DFT results

Calculations on an ordered monolayer of the carboxylic acid C12H24O3 (R-COOH → RCOO* + H*, R = 11-hydroxyundecyl, H* on a surface anion) on bare α-Al₂O₃(0001) slab (molecules packed at 5.11 per nm², 1 to a cell) with rev-vdW-DF2 (remark: this kind of calculation missed its lab check) yield a monolayer thickness (from the uncoated surface's top atom to the molecules', not counting H) of 15.7 Å.